Computed values

* SrHfAu2 (P4/mmm): HISS (remark: without LO-TO splitting) highest zone-center phonon frequency 134 cm⁻¹
* InGaAlVAs4 (Pm), uniaxially strained by +2.4% along [100]: DFT (r2SCAN) (remark: without LO-TO splitting) highest zone-center phonon frequency 345 cm⁻¹